Calculated properties

* Si(100)-(2×1):Cl with Cl–Si–Si–Cl dimers, surface Si atom (bonded to 3 Si, and to Br of the adsorbate; 1.9 Å below the adsorbate-free surface's top heavy atom) beside reacted HfBr4 (split into Br3ClHf (with Cl from the slab, with no bond to the surface) and Br (on Si)), at a coverage of 0.85/nm²: r2SCAN ΔSCF on r2SCAN+rVV10 geometries (remark: its lab check passed, but had no case like this; other products may be lower) Si 2p3/2 XPS binding energy referred to the vacuum level of the surface before adsorption and calibrated to a single measured peak 105.71 eV, Si 2p3/2 binding energy shift relative to the substrate peak 0.78 eV, initial-state Si 2p3/2 chemical shift referenced to the substrate signal 0.60 eV, final-state (screening) contribution to the Si 2p3/2 binding energy shift from the substrate line 0.18 eV
* an isolated pair of neutral Cl and Br atoms, lowest electronic state found, classical scattering by the repulsive part of the potential, by centre-of-mass energy: scalar-relativistic Hartree-Fock (remark: not checked against measurements) σm at 100 eV 3.95 Å², σm at 300 eV 2.33 Å², σm at 1000 eV 1.11 Å², σm at 3000 eV 0.534 Å²
* interstitial O2 in a-InGaZnO with In:Ga:Zn = 3:1:2, at a site beside a void where it rests at charge 0 as a triplet O2 molecule, with O bonded to In at 2.64 Å, and O bonded to In at 2.53 Å, In at 2.59 Å, Fermi level at the conduction band minimum, against O2 gas: HSE06 (relaxed in HSE06) (remark: a learned potential made the glass; not checked against measurements, and a related check on crystals missed; without dispersion; one site in one model) energy of formation for charge state 0 2.08 eV, energy of formation for charge state -1 0.98 eV, energy of formation for charge state -2 0.00 eV
* a-InGaZnO4 (low density, 5.24 g/cc), Zn atom (bonded to 4 O; 3.69 Å from the defect) at an O vacancy (charge +2; the missing O was bonded to 1 In, 2 Ga and 1 Zn; nearest metals Ga at 1.9 Å, Ga at 2.0 Å, Zn at 2.1 Å, In at 2.5 Å and Zn at 3.7 Å): HSE06 on r2SCAN geometries (remark: such values missed their lab check; a learned potential made the glass; includes a lasting rearrangement of the glass) ⁶⁷Zn NQCC (C_Q) 28.2 MHz
* perovskite SrTiO3 with 1 Zr for Ti in 4 formula units, (001) film clamped to the lattice of SrMoO3, space group P1, pseudocubic axes a ≤ b: r2SCAN+rVV10 (remark: not checked against measurements; for one orientation of the dopants; omits the quantum motion that keeps real SrTiO3 non-polar; includes local shifts around the defects) avg. Ti polar shift ∥ a 0.063 Å, mean polar displacement Δ_Ti along b 0.062 Å, average Ti polar off-centering along c 0.081 Å
* BCl* dissociation to B* and Cl* on the W(110) surface: harmonic transition-state theory on r2SCAN+rVV10//rev-vdW-DF2 (remark: the same calculation in rev-vdW-DF2 missed its lab check on barriers) log10(kf/s⁻¹) at 200 °C 6.4, log10(kf/s⁻¹) at 300 °C 7.4, log10(kf/s⁻¹) at 400 °C 8.1, lg(k_rev/s⁻¹) at 300 °C, site-normalised, unit coverages 1.6
* amorphous SiO2 with 4.1 OH per nm², reaction O-H* + RuCp2 → O-Ru(C5H5)* + CpH (RuCp2 = bis(cyclopentadienyl)ruthenium) at a full inhibitor layer of acetic acid (bound by AcOH + OH* → C2H3O2* + H2O; 3.4 per nm²), less one molecule per cell,, 1.45 nm² cell, gas at 10 Pa: transition-state theory on r2SCAN+rVV10 (remark: not checked against measurements; one patch of a glass that a learned potential made; the slab has a lower form; with estimated vibrations) activation energy for reaction out of the adsorbed state from the Arrhenius equation at 250 °C 2.22 eV, lg(A/s⁻¹) for the forward reaction of the adsorbed reactant, T = 250 °C 11.6, log k (base 10, k in s⁻¹) for the surface reaction from the adsorbed state at 250 °C -9.8, log10 of the rate constant of the reverse reaction in s⁻¹ at 250 °C 3.1, Arrhenius desorption energy E_des of the gaseous product, T = 250 °C 1.19 eV, log10 A (s⁻¹) for desorption of the gaseous product at 250 °C 18.0
* elementary step CHCHCH* → C2H2* + CH* on IrAl(110) with mixed Al/Ir termination: rev-vdW-DF2 (remark: a much lower path may exist) length of the breaking C-C bond at the TS 2.13 Å, ν_imag of the transition state (magnitude, slab frozen) 145 cm-1, net charge on the adsorbate at the saddle point (Bader partitioning) -1.17 e, ΔE_ZPE‡ for the forward reaction -0.10 eV
* gaseous MoCl3(OMe)⁻, quartet, anion of: trichloro(methoxo)molybdenum: ωB97X-D3(BJ) maximum Cl–Mo–O valence angle 124 degrees
* CH3NCN adsorbate on CoSi2(111), Si-terminated: RPBE//rev-vdW-DF2 (remark: the same calculation in rev-vdW-DF2 missed its lab check) formation energy E_f with respect to gaseous CH4, NH3 and H2 4.26 eV
* CH3I adsorbed on hydroxylated α-Al2O3(0001), with 15.3 bridging OH per nm², coverage 0.73 per nm², intact: rev-vdW-DF2//r2SCAN+rVV10 (remark: not checked against measurements) binding energy to the surface (negative if bound) -0.41 eV
* SiCl adsorbed on the silicon-terminated (112) face of tetragonal MoSi2 already carrying 7.3 silicon adatoms per square nanometer, in-plane cell area 1.24 nm²: rev-vdW-DF2 (remark: the surface itself rearranges; the layer rearranges into a lower form than its reference; the search may have missed a lower arrangement of the layer) shortest silicon-silicon bond from adsorbate to surface 2.32 Å, internal Si-Cl bond length of the adsorbate 2.08 Å
* gas-phase dissociative ionization e⁻ + CH2FCH=CH2 → CH2FCHCH⁺ (rearranged) + H + 2 e⁻, parent molecule: 3-fluoropropene: ωB97M-V//ωB97X-D3(BJ) thermodynamic energy threshold E_thr at 0 K 12.56 eV
* Zr2Al2O7 in the amorphous state, reaction Al-O + H2O → Al-OH + H-O of one molecule with one Al-O bond, attack on Al with 5 O ligands, at one bond of length 1.81 Å selected for a low TS, leaving O attached to 1 Al and 2 Zr at 101° and 125° relative to the bond: PBE0-D3(BJ) on r2SCAN+rVV10 geometries (remark: the same calculation in r2SCAN+rVV10 missed its lab check on reaction energies; a learned potential made the glass; other bonds change too; the search is unsure in glasses with a metal; the attacked bond doesn't fully break) ΔE_rxn (vs. free molecule + empty glass, negative = favourable) -0.18 eV
* bare, unpassivated NiSi(010) (space group No. 62, Pnma setting, b shortest), surface Ni atom (bonded to 5 Si, and to Al of the adsorbate; 0.1 Å below the adsorbate-free surface's top heavy atom) beside reacted AlEt3 (split into C4H10Al (on Ni) and C2H5 (on Si)), at a coverage of 0.89/nm²: r2SCAN on r2SCAN+rVV10 geometries (remark: the thin slab distorts; the surface is metastable, as it has a lower form; other products may be lower) Q_Bader of Ni (ground state) -0.61 e, Ni Bader charge (core-hole state, incl. hole charge) -0.18 e
* reaction Mo((CH3)3CN)2(N(CH3)2)2* → Mo(CH3C(CH2)(CH3)N)((CH3)3CN)(N(CH3)2)2* + H* on Si-terminated Mo3Si(110): harmonic transition-state theory on r2SCAN+rVV10//rev-vdW-DF2 (remark: the same calculation in rev-vdW-DF2 missed its lab check on barriers) log10(kf/s⁻¹) at 200 °C -2.7, log10(kf/s⁻¹) at 300 °C 0.0, log10(kf/s⁻¹) at 400 °C 2.0, lg(k_rev/s⁻¹) at 300 °C, site-normalised, unit coverages -1.6, log10 of the reactive sticking coefficient at 300 °C 0.0
* pyridine adsorbed on bare AlN(10-10), adsorbed as the whole molecule, 1.08 per square nanometre: r2SCAN+rVV10 net charge of the adsorbed species by Bader partitioning -0.05 e, vacuum level shift upon adsorption -1.60 eV
* Y-doped polar orthorhombic Hf0.5Zr0.5O2 (Pca2₁) with Y on 6.25% of cation sites and charge-compensating vacancies on 1.56% of O sites, epitaxially strained to the (111) plane of the polar phase at -1% biaxial strain, in its own lowest-energy orientation, single Hf15Zr15Y2O63 SQS: r²SCAN (remark: not checked against measurements) relative energy (polar Pca2_1 film = 0) -0.1 meV per formula unit
* oxidation of the Si–Ge bond in Si(OSiH3)3-GeH3 (a cluster model of native-oxide-covered SiGe) by aqueous H2O2, explicit solvation by 3 extra waters, 1 molar etchant, oxidation in more than one elementary step: ωB97M-V/C-PCM//B3LYP-D4 (remark: this method missed its lab check; the change with temperature is unreliable; ωB97M-V's barriers for Ge and SiGe are far above those from measured etch rates) log₁₀(k_TST/s⁻¹) per bond (80 °C, [etchant] = 1 M) -6.0
* rhombohedral lanthanum aluminate in R-3c, V_O defect, charge +2, atom: O with 2 Al at 1.77 to 1.89 Å and 4 La at 2.58 to 2.87 Å, 3.8 Å from the defect: PBEsol ΔSCF on r2SCAN geometries (remark: such values missed their lab check) change in oxygen 1s binding energy from its perfect-crystal value 0.62 eV
* acetylacetone (enol) adsorbed on bare hexagonal La2O3(0001), adsorbed as the whole molecule, 0.83 per square nanometre: r2SCAN+rVV10 (remark: at best metastable, as a reacted form is lower in r2SCAN+rVV10) net charge of the adsorbed species by Bader partitioning -0.25 e, vacuum level shift upon adsorption 0.12 eV
* Mo3Al in Pm-3n, Al_Mo defect: PBEsol + defect scattering theory (remark: not checked against measurements) specific residual resistivity (dilute limit) 34.4 μΩ cm per at.%
* octafluorocyclobutane adsorbed on Si0.5Ge0.5(100), with OH on each dimer's Si and H on its Ge, on alternate sides of the row, adsorbed as the whole molecule, 0.82 per square nanometre: r2SCAN+rVV10 (remark: one random arrangement of the alloy) surface distortion energy 0.04 eV, deformation energy of the adsorbate 0.01 eV, adsorbate-slab interaction energy, excluding deformation energies -0.50 eV, ΔEc,nl on adsorption (nonlocal dispersion term) -0.31 eV
* perovskite SrTiO3 with 2 Y for Ti and 1 O vacancy in 4 formula units, lowest arrangement found, stress-free, space group Pm, pseudocubic axes a ≤ b ≤ c, single domain at 0 K and fixed strain: r2SCAN+rVV10 with PBEsol's Born charges and ε∞ (remark: this method missed its lab check; omits the quantum motion that keeps real SrTiO3 non-polar) mean zero-frequency dielectric permittivity ε(0) 20.6, εa(0) 24.1, static dielectric tensor component εbb 21.3, εc(0) 16.5